Computed values

Li in an interstitial position (Liᵢ) in rutile MgF₂ was studied in DD-RSH-CAM (remark: a lower state may be missing; a further charge may be stable; this method missed its lab check), where its highest stable charge equals 1 e and its lowest stable charge equals 0.00 e.

Within r²SCAN+rVV10, the reaction Al-O + H2 → Al-H + H-O of one molecule with one Al-O bond in Al₂O₃ with an amorphous structure (one site selected for a low-lying transition state and product, d(Al–O) = 1.83 Å, ∠Al–O–Al = 118° and 148° involving this bond, attacked Al with 5 O neighbors, leaving O with 3 Al) (remark: barely checked against measurements; a learned potential made the glass; other bonds change too; probably about 0.2 eV too low, to judge by coupled cluster on molecules; the search is unsure in glasses with a metal) is found to have an activation barrier (from the molecule's lowest state beside the bond) of 0.29 eV.

the first transition state in the aqueous cleavage of the Si-O bond of Si(OSiH3)2(OH)-OSiH3 (a cluster model of SiO2) by water (helped by acetic acid) (3 further explicit waters, etchant at 1 mol/L, associative path; at this point: Si-O forms) was studied in ωB97M-V/SMD//B3LYP-D4, where its Si-O Wiberg bond order (bond to the leaving group) equals 0.60, its intrinsic atomic orbital charge on the central Si equals 1.88 e, its intrinsic atomic orbital charge on the leaving O equals -1.00 e and its Si-O Wiberg bond order (forming bond) equals 0.23.

Within HSE06, B substituting for Si (BSi) in alpha-quartz SiO₂ (charge +1, spin 1, about C2 symmetry, nucleus: Si with 4 O at 1.60 to 1.63 Å, 3.87 Å from the atom with the most spin, mean of 2 alike) (remark: a lower, rearranged state exists; HSE06, which gave the structure, may spread the hole too far) is found to have a net spin on the atom (in its Voronoi cell) of 0.000 electrons and a net p spin on the atom (in its PAW sphere) of -0.001 electrons.